First-principles data

With HISS, we obtain for monoclinic Co4 Fe1 Ni8 (space group C2/m) a density of states within about 0.4 eV of the Fermi level of 0.303 states/eV per atom, a spin polarisation near the Fermi level of -35.30 % and a largest spin moment on one atom of 3.373 μB.
Calculations on orthorhombic Ag2 Ba1 Se4 V1 (space group I222) with r2SCAN yield a density of states within about 0.4 eV of the Fermi level of 0.280 states/eV per atom, a spin polarisation near the Fermi level of 81.87 % and a largest spin moment on one atom of 1.281 μB.
With v2-sregTM, we obtain for a neutral Ga antisite on the Si site in trigonal Ga3 Ni1 Sc3 Si2 (space group P31m) (27-site supercell) a density of states within about 0.4 eV of the Fermi level of 0.422 states/eV per atom.
Calculations on tetragonal Ni2 Si2 Zr1 (space group I4/mmm) with r2SCAN yield a density of states within about 0.4 eV of the Fermi level of 0.576 states/eV per atom.
With HSE12s, we obtain for a neutral Ag-site vacancy (next to 10 Ag and 2 Se) in hexagonal Ag5 Se1 (space group P-62m) (36-site supercell) a density of states within about 0.4 eV of the Fermi level of 0.189 states/eV per atom.
Calculations on a neutral Li interstitial in orthorhombic Cu1 Mg1 Sb1 (space group Cmc2_1) (24-site supercell) with PBEsol yield a density of states within about 0.4 eV of the Fermi level of 0.211 states/eV per atom.
With HISS, we obtain for Al at the Ga position (4-fold site) in orthorhombic Ga3 Ir4 Ni1 Y2 (space group C222) (site fraction 1/9) a density of states within about 0.4 eV of the Fermi level of 0.381 states/eV per atom.
With rev-vdW-DF2, we obtain for a neutral F interstitial in hexagonal Mo1 Nb2 Se8 W1 (space group P-6m2) (36-site supercell) a density of states within about 0.4 eV of the Fermi level of 0.263 states/eV per atom.
With PBEsol, we obtain for a neutral Sc antisite on the Zr site (next to 5 Mg, 1 Sc and 6 Zr) in monoclinic Mg3 Sc1 Zr2 (space group C2/m) (36-site supercell) a density of states within about 0.4 eV of the Fermi level of 0.926 states/eV per atom.
With HSE06, we obtain for monoclinic In8 Mg4 Sr1 (space group C2/m) a density of states within about 0.4 eV of the Fermi level of 0.371 states/eV per atom.
Calculations on N substituting for O in Sr3AlO (space group Pm-3m) (1 in 8) with SCAN yield a density of states within about 0.4 eV of the Fermi level of 0.689 states/eV per atom.
With MVS, we obtain for a neutral Ga-site vacancy in rhombohedral Ca2 Ga1 Pd3 (space group R-3m) (24-site supercell) a density of states within about 0.4 eV of the Fermi level of 0.358 states/eV per atom.